r2SCAN+rVV10 gives copper aluminum telluride(112) surface (I$\bar{4}$2d, tetragonal) (remark: may be polar) a surface energy γ of 0.62 J/m².
r²SCAN gives Cs$_{3}$InSb$_{2}$(011) surface (C2/m, monoclinic) a surface energy γ of 0.17 J/m².
r²SCAN predicts that the (10-14) surface of Sc3Pt2AuSnSb2 (P3m1) (remark: may be polar) has a surface energy γ of 1.37 J/m².
r²SCAN gives Li$_{6}$Pd$_{5}$As(021) surface (C2/m, monoclinic) a surface energy γ of 0.99 J/m².